formula & symmetry & system & method & remark & result \\
\hline
monoclinic hafnium(IV) oxide & - & complex formed by a carbon-on-oxygen substitution and the hydrogen interstitial, charge +3, at a 3-fold site of O, C1 symmetry, local vibrational mode: the highest of 5, mainly a stretch of C-H & RPBE at r2SCAN's lattice & - & harmonic frequency ω 3103 cm^-1 \\
wurtzite gallium mononitride & P6$_{3}$mc & complex formed by a manganese-on-gallium substitution and the hydrogen interstitial, charge +1, Cs symmetry, local vibrational mode: the 3rd highest of 4 & RPBE at r2SCAN's lattice & may lie within the host's longitudinal optical band & harmonic frequency ω 753 cm^-1 \\
H-covered Ge(001)-2×1, with its top layer of Si & - & loss peak (mostly the Si-H stretch of SiH2 bonded to two Ge; the lower in wavenumber of 2 such) in the infrared difference spectrum (after less before, reacting groups only, field normal to the surface, 20 cm-1 line width) of the step H* + H* → H2(g) (with both atoms from the first of two neighbouring top atoms that aren't dimerised (SiH-H and SiH-H); each site atom also has an outer H), 2.6 nm² cell & r2SCAN+rVV10 & the product may have lower forms & harmonic frequency ω 2150 cm^-1 \\
beta-trisilicon tetranitride & - & complex formed by a hafnium-on-silicon substitution and a magnesium-on-silicon substitution, charge -2, C1 but nearly Cs symmetry, local vibrational mode: the 2nd highest of 4, mostly of atoms other than the defect's Mg & HSE06 at r2SCAN's lattice & - & harmonic frequency ω 1207 cm^-1 \\
Si(110) with adsorbed H covering the rest of the surface & - & band of the Si-H stretch of SiH bonded to three Si (one mode per cell) at the reacting site before the step SbH3(g) → SbH2* + H* (at two bonded surface atoms (bare Si and bare Si)), computational cell 1.3 nm² in area & rev-vdW-DF2 & - & harmonic frequency ω 2082 cm^-1 \\
hydroxylated α-Al$_{2}$O$_{3}$(0001) slab bearing 15.3 bridging OH per square nanometer of surface & - & band of the O-H stretch of OH bonded to two Al (the lower in wavenumber of 2 such; 3 modes per cell) at the reacting site before the step O-H* + MoF6 → O-MoF5* + HF, computational cell 1.4 nm² in area & rev-vdW-DF2 & such values missed their lab check in r2SCAN+rVV10 & intensity-weighted ⟨ν̃_harm⟩ 3672 cm^-1 \\
2H-WS2 & P63/mmc & interstitial H next to interstitial H, 2H polytype, at the measured lattice, charge 0, C2h symmetry, local vibrational mode: the 2nd highest of 5, mainly a rattling of the whole H2 molecule & GGA-PBEsol & - & harmonic frequency ω 691 cm^-1 \\
alpha-quartz SiO2 & P3221 & F on O's site next to interstitial F, charge 0, C1 symmetry, local vibrational mode: the highest of 2, mainly a stretch of Si-F, in a phonon gap & RPBE at r2SCAN's lattice & its lab check passed, but had no case like this & harmonic frequency ω 908 cm^-1 \\
anatase titanium(IV) oxide & - & complex formed by a nitrogen-on-oxygen substitution and an yttrium-on-titanium substitution, charge +1, C1 symmetry, local vibrational mode: the only one, mainly a stretch of O-N & r2SCAN meta-GGA & its lab check passed, but had no case like this & harmonic frequency ω 1136 cm^-1; localised-mode wavenumber in the harmonic approximation for ¹⁵N rather than ¹⁴N on the defect's N site 1116 cm^-1; harmonic wavenumber after ¹⁶O → ¹⁸O isotopic substitution of one oxygen atom 1.35 Å from the defect's nitrogen 1108 cm^-1 \\
monoclinic ZrO2 & P21/c & interstitial C, charge +2, C1 symmetry, local vibrational mode: the 3rd highest of 3 & r2SCAN meta-GGA & its lab check passed, but had no case like this; may lie within the host's longitudinal optical band & harmonic frequency ω 839 cm^-1; harmonic wavenumber ν̃ with the defect's carbon-12 atom replaced by carbon-13 836 cm^-1 \\
gaseous GeCl3⁻ & - & singlet, anion of: trichlorogermyl radical & ωB97X-D3(BJ) & - & harmonic vibrational frequency of mode 1 of 6 (ascending order) 125 cm^-1; harmonic vibrational frequency of mode 2 of 6 (ascending order) 126 cm^-1; harmonic vibrational frequency of mode 3 of 6 (ascending order) 163 cm^-1; harmonic vibrational frequency of mode 4 of 6 (ascending order) 306 cm^-1; harmonic vibrational frequency of mode 5 of 6 (ascending order) 306 cm^-1; harmonic vibrational frequency of mode 6 of 6 (ascending order) 348 cm^-1 \\
cubic diindium trioxide & - & complex formed by an indium vacancy defect and the hydrogen interstitial, charge -2, C1 symmetry, local vibrational mode: the 3rd highest of 3, a bend or wag of H across its bond to O & HSE06 at r2SCAN's lattice & - & harmonic frequency ω 804 cm^-1 \\
tetragonal hafnium(IV) silicate & I4$_{1}$/amd & complex formed by an oxygen vacancy defect and the hydrogen interstitial, charge +1, Cs symmetry, local vibrational mode: the highest of 2, mainly a stretch of Si-H & PBEsol at r2SCAN's lattice & the H fills the vacancy; rough, as the stretch pulls hard on its neighbours & harmonic frequency ω 1972 cm^-1 \\
4H-carborundum & P6$_{3}$mc & complex formed by a phosphorus-on-silicon substitution and a carbon self-interstitial, 4H polytype, charge -1, C1 but nearly Cs symmetry, local vibrational mode: the 3rd highest of 3, in a phonon gap & r2SCAN meta-GGA & its lab check passed, but had no case like this & harmonic frequency ω 659 cm^-1; harmonic wavenumber ν̃ with the defect's carbon-12 atom replaced by carbon-13 657 cm^-1; wavenumber ν̃ in the harmonic approximation (C-13 rather than C-12 at a site 1.83 Å away from the defect's P) 654 cm^-1 \\
gaseous MoOBr2 & - & name: dibromooxomolybdenum & ωB97X-D3(BJ) & - & harmonic vibrational frequency of mode 1 of 6 (ascending order) 69 cm^-1; harmonic vibrational frequency of mode 2 of 6 (ascending order) 101 cm^-1; harmonic vibrational frequency of mode 3 of 6 (ascending order) 178 cm^-1; harmonic vibrational frequency of mode 4 of 6 (ascending order) 270 cm^-1; harmonic vibrational frequency of mode 5 of 6 (ascending order) 352 cm^-1; harmonic vibrational frequency of mode 6 of 6 (ascending order) 1113 cm^-1 \\
AlN(10-10) fully covered with Al–NH$_{2}$ and N–H groups (one adsorbate per top-layer Al or N) & - & band of the antisymmetric C-H stretch of CH3 bonded to N (the higher in wavenumber of 2 such; 3 modes per cell) at the reacting site after the step N-H* + Hf(NMe2)4 → N-Hf(NMe2)3* + HNMe2, computational cell 0.9 nm² in area & r2SCAN+rVV10 & noisy force constants; the product may have lower forms & intensity-weighted ⟨ν̃_harm⟩ 3030 cm^-1; anharmonic vibrational frequency in the Morse approximation 2899 cm^-1; ν̃_harm with H replaced by ²H 2241 cm^-1 \\
gaseous TiOCl2⁺ & - & doublet, cation of: dichlorooxotitanium & ωB97X-D3(BJ) & - & harmonic vibrational frequency of mode 1 of 6 (ascending order) 161 cm^-1; harmonic vibrational frequency of mode 2 of 6 (ascending order) 186 cm^-1; harmonic vibrational frequency of mode 3 of 6 (ascending order) 208 cm^-1; harmonic vibrational frequency of mode 4 of 6 (ascending order) 327 cm^-1; harmonic vibrational frequency of mode 5 of 6 (ascending order) 453 cm^-1; harmonic vibrational frequency of mode 6 of 6 (ascending order) 1196 cm^-1 \\
clean Si0.5Ge0.5(001)-2×1 & - & band of the Si-H stretch of SiH bonded to two Cl and Si (one mode per cell) at the reacting site after the step SiH2Cl2(g) → SiHCl2* + H* (at the two atoms of one dimer (bare Si and bare Si)), computational cell 2.5 nm² in area & r2SCAN+rVV10 & the product may have lower forms & harmonic frequency ω 2211 cm^-1; anharmonic vibrational frequency in the Morse approximation 2131 cm^-1; ν̃_harm with H replaced by ²H 1591 cm^-1 \\